hydroxyl-terminated wurtzite ZnO(0001) with bridging OH at a surface density of 5.6 nm⁻², surface O atom (bonded to H and 2 Zn; 0.2 Å above the adsorbate-free surface's top heavy atom) beside the adsorbed product of the step O-GaMe2* + H2O → O-GaMe(OH)* + CH4 (earlier: GaMe3 binds at O-H and loses Me as CH4), at a coverage of 0.92/nm² by r2SCAN ΔSCF on r2SCAN+rVV10 geometries (remark: its lab check passed, but had no case like this; the slab has an unscreened polarization field; the product may have lower forms) => core-hole screening contribution to the O 1s BE shift relative to the substrate signal 1.04 eV